Calculated properties

DFT (PBEsol) run on F6 K1 Na1 V1 (space group F-43m), iron replacing vanadium, site fraction 1/4 (remark: doubtful) finished: DOS near EF (about ±0.4 eV) = 0.318 states/eV per atom, spin polarization around the Fermi energy = 97.57 %
DFT (PBE) run on Al1 Au2 Mn1 (space group Fm-3m), neutral gold-on-aluminum antisite, supercell of 32 atoms finished: DOS near EF (about ±0.4 eV) = 0.417 states/eV per atom, spin polarization around the Fermi energy = -27.50 %, net spin magnetic moment per cell = 31.32 μ_B, largest local magnetic moment (spin contribution) = 3.809 μ_B
r2SCAN+D3(BJ)-ATM run on HfZrTi2Si4 (space group P-1) finished: DOS near EF (about ±0.4 eV) = 0.335 states/eV per atom
rSCAN run on Si4GeC3 (space group P3m1) finished: DOS near EF (about ±0.4 eV) = 0.199 states/eV per atom
DFT-LDA run on C2 Nb1 Ta1 (space group P-6m2), neutral carbon vacancy (next to 2 Nb and 3 Ta), supercell of 32 atoms finished: DOS near EF (about ±0.4 eV) = 0.406 states/eV per atom
DFT (PBE) run on Si1 Sn1 (space group Pmma), sulfur replacing tin, site fraction 1/16 finished: DOS near EF (about ±0.4 eV) = 0.151 states/eV per atom
RPBE run on cubic ZrC finished: DOS near EF (about ±0.4 eV) = 0.156 states/eV per atom
r2SCAN+D4 run on B1 C1 La1 (space group I4mm) finished: DOS near EF (about ±0.4 eV) = 0.385 states/eV per atom
DFT (PBE) run on Pt5 S1 Se5 Te4 (space group Cm), antimony replacing platinum (next to 2 Se and 4 Te), Sb doping level: 20% finished: DOS near EF (about ±0.4 eV) = 0.339 states/eV per atom
AM05 run on Ag2 As2 Sr1 (space group I4/mmm) finished: DOS near EF (about ±0.4 eV) = 0.347 states/eV per atom
DFT (PBEsol) run on PtAu (space group P-6m2) finished: DOS near EF (about ±0.4 eV) = 0.589 states/eV per atom
rSCAN run on Cu2 Te2 Tl1 (space group I4/mmm), neutral thallium-on-tellurium antisite, supercell of 25 atoms finished: DOS near EF (about ±0.4 eV) = 0.371 states/eV per atom
RPBE run on Al1 Cr1 Mo1 (space group I4mm) finished: DOS near EF (about ±0.4 eV) = 0.796 states/eV per atom
DFT (PBEsol) run on Cr1 Hf1 O6 Sr2 (space group Fm-3m) finished: DOS near EF (about ±0.4 eV) = 0.303 states/eV per atom, spin polarization around the Fermi energy = 99.96 %, largest local magnetic moment (spin contribution) = 1.869 μ_B
GFN1-xTB (tight binding) run on Mo1 Nb1 S4 (space group P-6m2), neutral sulfur vacancy (next to 3 Nb), supercell of 24 atoms finished: DOS near EF (about ±0.4 eV) = 0.439 states/eV per atom
optB88-vdW run on Au6 Hf1 In6 Zr3 (space group I-42m), tin replacing indium (next to 4 Au, 2 Hf, 4 In and 2 Zr), Sn doping level: 8.33% finished: DOS near EF (about ±0.4 eV) = 0.615 states/eV per atom
DFT-LDA run on Hf2TiSe6 (space group P-3m1) (remark: doubtful) finished: DOS near EF (about ±0.4 eV) = 0.221 states/eV per atom
DFT (PBE) run on L12 LaSn3 (space group Pm-3m), neutral La vacancy, 32-atom cell finished: DOS near EF (about ±0.4 eV) = 0.464 states/eV per atom
DFT-LDA run on B4 Re1 Ru1 (space group P-6m2), neutral rhenium vacancy, supercell of 24 atoms finished: DOS near EF (about ±0.4 eV) = 0.325 states/eV per atom
DFT (PBEsol) run on B2 YZn (space group Pm-3m), mercury replacing zinc, site fraction 1/16 finished: DOS near EF (about ±0.4 eV) = 0.901 states/eV per atom
DFT-LDA run on Ti2AgIn (space group P4mm), neutral Ag-on-In antisite, 32-atom cell finished: DOS near EF (about ±0.4 eV) = 0.871 states/eV per atom
DFT (PBEsol) run on C3 N1 V4 (space group Pm-3m), neutral nitrogen vacancy, supercell of 32 atoms finished: DOS near EF (about ±0.4 eV) = 0.588 states/eV per atom
r2SCAN meta-GGA run on NbW3Se8 (space group P-6m2), As substituting for Se (site 2 of 4), 1 in 24 finished: DOS near EF (about ±0.4 eV) = 0.329 states/eV per atom
PW91 run on HfSi2 (space group Fddd) finished: DOS near EF (about ±0.4 eV) = 0.317 states/eV per atom
DFT (PBE) run on Hf3O (space group R-3c) finished: DOS near EF (about ±0.4 eV) = 0.464 states/eV per atom
r2SCAN meta-GGA run on GeSi3C3Sn (space group P3m1), N substituting for C (next to 3 Si and 1 Sn), 8.33% N finished: DOS near EF (about ±0.4 eV) = 0.136 states/eV per atom
r2SCAN meta-GGA run on N3 Nb1 Ti2 (space group I4/mmm) finished: DOS near EF (about ±0.4 eV) = 0.427 states/eV per atom
r2SCAN meta-GGA run on Al1 Ni1 (space group R-3m), +1.6% in-plane biaxial strain, (0001)-oriented (pseudocubic {111}) finished: DOS near EF (about ±0.4 eV) = 0.453 states/eV per atom
DFT (PBEsol) run on BeGeAs2 (space group P3m1) finished: DOS near EF (about ±0.4 eV) = 0.092 states/eV per atom
PBE+D3(BJ) run on Mo1 S4 Zr1 (space group Pmma), bromine replacing sulfur (next to 2 Mo and 1 Zr), Br doping level: 12.5% finished: DOS near EF (about ±0.4 eV) = 0.478 states/eV per atom
r2SCAN meta-GGA run on Au1 Sn1 Y1 (space group P6_3mc), neutral tin vacancy, supercell of 36 atoms finished: DOS near EF (about ±0.4 eV) = 0.281 states/eV per atom
DFT (PBEsol) run on Co2 Ni1 Si6 (space group P-3m1), arsenic replacing silicon (next to 1 Co and 3 Ni), site fraction 1/24 finished: DOS near EF (about ±0.4 eV) = 0.239 states/eV per atom